Computed values

orthorhombic beryllium fluoride (space group Cmcm); r2SCAN; shear modulus G 25 GPa; Young's modulus E 60 GPa